First-principles data

With HSE06 hybrid DFT, we obtain for the (11-20) surface plane of Ga4HgAs4S (No. 160) (8.0 Å film) an electron affinity of 3.65 eV.
With r²SCAN+D3(BJ)-ATM+SOC, we obtain for a neutral native O interstitial in BiScBa2O6 (No. 225) (30-atom cell) a calculated widest gap near the Fermi level of 2.435 eV and a calculated gap between filled and empty levels of 2.435 eV.
Calculations on ZnMgS2 (No. 156) with HSE06 hybrid DFT yield a calculated smallest direct gap of 3.639 eV.
Calculations on a neutral N monovacancy in Hf6NS (No. 163) (32-atom cell, from the pure elements) with HSE06 hybrid DFT (remark: doubtful: it includes the strain energy of another functional's geometry) yield a defect formation energy of 3.70 eV.
With HSE06 hybrid DFT, we obtain for neutral antisite Mg on the Ga sublattice in Ga2Au8Mg (No. 2) (33-atom cell, from the pure elements) (remark: doubtful: it includes the strain energy of another functional's geometry) a defect formation energy of -1.04 eV.
Calculations on substitutional Si on the Ga site (site 1 of 2) in AlGa2As3 (No. 157) (1 in 12) with r2SCAN meta-GGA yield a lattice constant a of 6.937 Å, a lattice constant c of 6.573 Å, a mean distance from the doped site to its 4 nearest neighbours of 2.398 Å and a change in volume per atom of 0.100 %.
With PBEsol+DMFT, we obtain for NbTiY2Si2 (No. 115) a largest lasting moment of a d shell in the paramagnet of 0.184 μB and a largest instantaneous moment of a d shell of 1.751 μB.
With r2SCAN meta-GGA, we obtain for Zn6Au2Ir (No. 12) a lattice constant a of 9.001 Å, a lattice constant b of 3.839 Å, a lattice constant c of 8.221 Å, a density of 12.38 g/cm³, a mean distance to the nearest neighbour of 2.634 Å and a β of the conventional cell of 112.4 °.
Calculations on GaAlRu2Mn2Nb2 (No. 115) with MACE-MPA-0 (machine-learned potential) yield a volume of 14.5 Å³ per atom.
Calculations on Ru2Mn4Nb5Hf (No. 107) (close pair) with DFT-LDA yield a density of states within about 0.4 eV of the Fermi level of 0.730 states/eV per atom.
Calculations on substitutional Zn on the Al site (3-fold site) in Al3YC3 (No. 194) (1 in 24) with DFT-LDA (remark: doubtful: it includes the strain energy of another functional's geometry) yield a substitution energy of 2.29 eV.
With DFT (PBEsol), we obtain for AlTa4S8 (No. 216) an energy of formation of -1.13 eV per atom.